r²SCAN predicts that Mg on In's site next to P on In's site in zinc-blende InP (F-43m) (charge -1, C1 symmetry, local vibrational mode: the 13th highest of 14 found about its light atoms, in a phonon gap) (remark: further local modes may be missing) has a share of the mode's kinetic energy (on a nearby In, the lower in share of 2 such) of 0.02 and an angle of the motion from a ⟨100⟩ direction (for the defect's Mg) of 22 degrees. r²SCAN gives N on C's site next to Si on C's site in C (Fd-3m) (charge -1, Cs symmetry, local vibrational mode: the highest of 2) a share of the mode's kinetic energy (on the defect's N) of 0.47, a share of the mode's kinetic energy (on a C 1.38 Å from the defect's N, the higher in share of 2 such) of 0.26, a share of the mode's kinetic energy (on a C 1.38 Å from the defect's N, the lower in share of 2 such) of 0.20 and an angle of the motion from a ⟨110⟩ direction (for the defect's N) of 4 degrees. r²SCAN gives the B–In complex (B(Ga)–In(Ga)) in GaN (charge 0, C1 symmetry, local vibrational mode: the 7th highest of 7 found about its light atoms, in a phonon gap) (remark: the defect has a further local mode, which wasn't calculated) a share of the mode's kinetic energy (on the defect's B) of 0.24, a share of the mode's kinetic energy (on an N 1.69 Å from the defect's B) of 0.17, a share of the mode's kinetic energy (on an N 1.64 Å from the defect's B) of 0.14, a share of the mode's kinetic energy (on an N 1.62 Å from the defect's B) of 0.13, a share of the mode's kinetic energy (on an N 1.68 Å from the defect's B) of 0.12 and an angle of the motion from the c axis (for the defect's B) of 12 degrees. r²SCAN gives the Ti–H complex (Ti(Hf)–Hᵢ) in HfO₄Si (#141) (charge 0, C1 symmetry, local vibrational mode: the highest of 3, mainly a stretch of O-H) a share of the mode's kinetic energy (on the defect's H) of 0.94, a share of the mode's kinetic energy (on an O 0.98 Å from the defect's H) of 0.06 and an angle of the motion from the c axis (for the defect's H) of 89 degrees. r²SCAN gives the O–O complex (O(As)–O(As)) in AlAs (charge +2, C2v symmetry, local vibrational mode: the 9th highest of 10 found about its light atoms, in a phonon gap) (remark: further local modes may be missing) a share of the mode's kinetic energy (on an Al 1.90 Å from the defect's O) of 0.27, a share of the mode's kinetic energy (on one of the defect's two O) of 0.07, a share of the mode's kinetic energy (on the other of the defect's two O) of 0.07, a share of the mode's kinetic energy (on a nearby As) of 0.04, a share of the mode's kinetic energy (on an Al 1.94 Å from the defect's O, the highest in share of 4 such) of 0.03 and a share of the mode's kinetic energy (on an Al 1.94 Å from the defect's O, the 2nd highest in share of 4 such) of 0.03. r²SCAN gives the N–vacancy complex (N(Se)–V(Se)) in SeZn (charge +1, Cs symmetry, local vibrational mode: the highest of 4, mainly a stretch of Zn-N) (remark: the structure may be metastable in r2SCAN) a share of the mode's kinetic energy (on the defect's N) of 0.91, a share of the mode's kinetic energy (on a Zn 1.91 Å from the defect's N) of 0.07 and an angle of the motion from a ⟨100⟩ direction (for the defect's N) of 25 degrees. r²SCAN predicts that the F–Si complex (F(O)–Si(Y)) in bixbyite O₃Y₂ (charge +2, C1 symmetry, local vibrational mode: the highest of 4, mainly a stretch of O-Si) has a share of the mode's kinetic energy (on an O 1.68 Å from the defect's Si) of 0.46, a share of the mode's kinetic energy (on the defect's Si) of 0.42, a share of the mode's kinetic energy (on an O 1.69 Å from the defect's Si) of 0.06 and an angle of the motion from a ⟨110⟩ direction (for the defect's Si) of 15 degrees. r²SCAN predicts that Li on Ga's site next to interstitial H in β-Ga2O3 (C2/m) (charge 0, at a 4-fold site of Ga, C1 symmetry, local vibrational mode: the 2nd highest of 2, a bend or wag of H across its bond to O) (remark: may lie within the host's longitudinal optical band) has a share of the mode's kinetic energy (on the defect's H) of 0.83 and a share of the mode's kinetic energy (on the defect's Li) of 0.06. r²SCAN predicts that the F–O complex (F(S)–O(S)) in 2H-MoS₂ (2H polytype, at the measured lattice, charge +1, C3v symmetry, local vibrational mode: the highest of 3, shared by the defect's F and O) has a share of the mode's kinetic energy (on the defect's O) of 0.75, a share of the mode's kinetic energy (on the defect's F) of 0.18, a share of the mode's kinetic energy (on a Mo 2.04 Å from the defect's O) of 0.02 and an angle of the motion from the c axis (for the defect's O) of 0 degrees. r²SCAN predicts that the B–N complex (B(Al)–Nᵢ) in AlN (charge -1, Cs symmetry, local vibrational mode: the 3rd highest of 3, in a phonon gap) has a share of the mode's kinetic energy (on an N 1.70 Å from the defect's B) of 0.19, a share of the mode's kinetic energy (on an N 1.71 Å from the defect's B) of 0.15, a share of the mode's kinetic energy (on the defect's N) of 0.10, a share of the mode's kinetic energy (on an N 1.65 Å from the defect's B) of 0.06, a share of the mode's kinetic energy (on an Al 2.13 Å from the defect's N) of 0.02 and a share of the mode's kinetic energy (on an Al 2.14 Å from the defect's N) of 0.02. r²SCAN gives the P–vacancy complex (P(Si)–V(Zr)) in zircon-type O₄SiZr (charge -1, C1 symmetry, local vibrational mode: the 2nd highest of 3 found about its light atoms, mainly a stretch of Si-O, in a phonon gap) a share of the mode's kinetic energy (on the defect's O) of 0.57, a share of the mode's kinetic energy (on a Si 1.71 Å from the defect's O) of 0.26, a share of the mode's kinetic energy (on an O 1.48 Å from the defect's O) of 0.08, a share of the mode's kinetic energy (on a nearby Si) of 0.02 and an angle of the motion from the c axis (for the defect's O) of 55 degrees. r²SCAN gives the Mg–P complex (Mg(Si)–P(C)) in 4H-CSi (4H polytype, charge 0, Cs but nearly C3v symmetry, local vibrational mode: the 4th highest of 4, mostly of atoms other than the defect's Mg, in a phonon gap) a share of the mode's kinetic energy (on a C 2.03 Å from the defect's Mg) of 0.29, a share of the mode's kinetic energy (on a C 2.02 Å from the defect's Mg) of 0.18, a share of the mode's kinetic energy (on a C 2.52 Å from the defect's Mg) of 0.17, a share of the mode's kinetic energy (on the defect's Mg) of 0.05 and a share of the mode's kinetic energy (on a C 2.11 Å from the defect's Mg) of 0.05. r²SCAN gives N on O's site next to interstitial H in rutile SnO2 (P42/mnm) (charge 0, Cs symmetry, local vibrational mode: the 3rd highest of 4, a bend or wag of H across its bond to N) a share of the mode's kinetic energy (on the defect's H) of 0.89, a share of the mode's kinetic energy (on the defect's N) of 0.10 and an angle of the motion from the c axis (for the defect's H) of 0 degrees. r²SCAN gives Ag on Zn's site next to interstitial Li in wurtzite ZnO (P63mc) (charge 0, Cs symmetry, local vibrational mode: the 6th highest of 6, mostly of atoms other than the defect's Li, in a phonon gap) a share of the mode's kinetic energy (on an O 1.82 Å from the defect's Li) of 0.41, a share of the mode's kinetic energy (on a nearby O, the higher in share of 2 such) of 0.18, a share of the mode's kinetic energy (on a nearby O, the lower in share of 2 such) of 0.08, a share of the mode's kinetic energy (on a Zn 2.49 Å from the defect's Li) of 0.06, a share of the mode's kinetic energy (on a Zn 2.43 Å from the defect's Li) of 0.06 and a share of the mode's kinetic energy (on the defect's Li) of 0.03. r²SCAN predicts that the B–B complex (B(Mg)–B(Mg)) in MgO (charge +2, Ci symmetry, local vibrational mode: the 5th highest of 8, mostly of atoms other than the defect's B and B) has a share of the mode's kinetic energy (on one of the defect's two B) of 0.03 and a share of the mode's kinetic energy (on the other of the defect's two B) of 0.03. r²SCAN predicts that the C–Mg complex (C(Al)–Mg(Al)) in corundum (Al₂O₃) (charge -1, C1 symmetry, local vibrational mode: the highest of 2, mainly a stretch of O-C) has a share of the mode's kinetic energy (on the defect's C) of 0.70, a share of the mode's kinetic energy (on an O 1.37 Å from the defect's C) of 0.20, a share of the mode's kinetic energy (on an O 1.41 Å from the defect's C) of 0.02, a share of the mode's kinetic energy (on an O 1.42 Å from the defect's C) of 0.02 and an angle of the motion from the c axis (for the defect's C) of 86 degrees. r²SCAN predicts that Al on Zn's site next to Na on Zn's site in zinc-blende ZnS (F-43m) (charge 0, Cs symmetry, local vibrational mode: the 4th highest of 5 found about its light atoms, mostly of atoms other than the defect's Al) (remark: the defect has a further local mode, which wasn't calculated; may lie within the host's longitudinal optical band) has a share of the mode's kinetic energy (on an S 2.27 Å from the defect's Al) of 0.11, a share of the mode's kinetic energy (on an S 2.29 Å from the defect's Al, the higher in share of 2 such) of 0.11, a share of the mode's kinetic energy (on an S 2.29 Å from the defect's Al, the lower in share of 2 such) of 0.10, a share of the mode's kinetic energy (on an S 2.22 Å from the defect's Al) of 0.09, a share of the mode's kinetic energy (on a nearby S, the highest in share of 3 such) of 0.08 and a share of the mode's kinetic energy (on a nearby S, the 2nd highest in share of 3 such) of 0.07. r²SCAN predicts that the N–vacancy complex (N(P)–V(P)) in GaP (charge +3, Cs symmetry, local vibrational mode: the 3rd highest of 3) has a share of the mode's kinetic energy (on the defect's N) of 0.83 and an angle of the motion from a ⟨111⟩ direction (for the defect's N) of 1 degrees. r²SCAN predicts that Ti on In's site next to interstitial O in bixbyite In2O3 (Ia-3) (charge +2, C1 symmetry, local vibrational mode: the only one found about its light atoms, mainly a stretch of O-O) (remark: further local modes may be missing) has a share of the mode's kinetic energy (on the defect's O) of 0.50, a share of the mode's kinetic energy (on an O 1.34 Å from the defect's O) of 0.48 and an angle of the motion from a ⟨110⟩ direction (for the defect's O) of 9 degrees. r²SCAN predicts that the P–Re complex (P(Se)–Re(W)) in 2H-Se₂W (2H polytype, at the measured lattice, charge 0, Cs symmetry, local vibrational mode: the highest of 3) has a share of the mode's kinetic energy (on the defect's P) of 0.88, a share of the mode's kinetic energy (on a W 2.43 Å from the defect's P, the higher in share of 2 such) of 0.04, a share of the mode's kinetic energy (on a W 2.43 Å from the defect's P, the lower in share of 2 such) of 0.04, a share of the mode's kinetic energy (on a Re 2.42 Å from the defect's P) of 0.02 and an angle of the motion from the c axis (for the defect's P) of 5 degrees. r²SCAN gives the F–vacancy complex (F(Te)–V(Cd)) in CdTe (charge +1, Cs symmetry, local vibrational mode: the highest of 2 found about its light atoms, an asymmetric Cd-F-Cd stretch) (remark: the structure may be metastable in r2SCAN) a share of the mode's kinetic energy (on the defect's F) of 0.94, a share of the mode's kinetic energy (on a Cd 2.19 Å from the defect's F, the higher in share of 2 such) of 0.03, a share of the mode's kinetic energy (on a Cd 2.19 Å from the defect's F, the lower in share of 2 such) of 0.03 and an angle of the motion from a ⟨110⟩ direction (for the defect's F) of 0 degrees. r²SCAN predicts that the Mg–Si complex (Mg(Si)–Si(N)) in β-N₄Si₃ (charge -1, C1 symmetry, local vibrational mode: the 5th highest of 6, mostly of atoms other than the defect's Mg, in a phonon gap) (remark: the structure may be metastable in r2SCAN) has a share of the mode's kinetic energy (on an N 2.50 Å from the defect's Mg) of 0.23, a share of the mode's kinetic energy (on a nearby N) of 0.20, a share of the mode's kinetic energy (on an N 1.94 Å from the defect's Mg) of 0.11, a share of the mode's kinetic energy (on a nearby Si, the highest in share of 3 such) of 0.10, a share of the mode's kinetic energy (on a nearby Si, the 2nd highest in share of 3 such) of 0.07 and a share of the mode's kinetic energy (on a nearby Si, the 3rd highest in share of 3 such) of 0.03. r²SCAN predicts that the Sn–F complex (Sn(Ge)–Fᵢ) in zincblende GeSi (an ordered alloy, charge -1, C3v symmetry, local vibrational mode: the 3rd highest of 3, 2-fold degenerate, in a phonon gap) (remark: may depend on the cell's size and k-points) has a share of the mode's kinetic energy (on the defect's F) of 0.71 and a share of the mode's kinetic energy (on a nearby Ge) of 0.04. r²SCAN gives the Ta–H complex (Ta(Zr)–Hᵢ) in baddeleyite (O₂Zr) (charge -1, C1 symmetry, local vibrational mode: the 3rd highest of 3) a share of the mode's kinetic energy (on the defect's H) of 0.87 and a share of the mode's kinetic energy (on a nearby O) of 0.09. r²SCAN predicts that the O–O complex (O(As)–O(As)) in AsGa (charge +2, C2v symmetry, local vibrational mode: the highest of 6, shared by the defect's O and O) has a share of the mode's kinetic energy (on the other of the defect's two O) of 0.47, a share of the mode's kinetic energy (on one of the defect's two O) of 0.46, a share of the mode's kinetic energy (on a Ga 1.99 Å from the defect's O) of 0.04 and an angle of the motion from a ⟨111⟩ direction (for the other of the defect's two O) of 10 degrees.